First-principles data

At the one-shot HSE06 on r²SCAN+rVV10 orbitals and geometries level, a free-standing (101) film of 6 cation layers cut from tetragonal (P42/nmc) ZrO2 (indexed on a 3.6 × 3.6 × 5.2 Å cell, with 2 H2O taken up on each face, doped with 1 Si for Zr per 45 Å² cell, dopants in the outermost cation layer) (remark: not checked against measurements) shows a reaction energy for Si doping from alpha-cristobalite, expelling monoclinic-phase ZrO2 of 0.530 eV per Si. At the one-shot HSE06 on r²SCAN+rVV10 orbitals and geometries level, the 6-cation-layer rutile (P42/mnm) TiO2(110) slab in vacuum (2×1 cell, bare, 1 Si_Ti per 38 Å² cell, dopants in the second cation layer) (remark: not checked against measurements) shows a solution energy (taking up α-cristobalite and giving off rutile TiO2) of 1.351 eV per Si.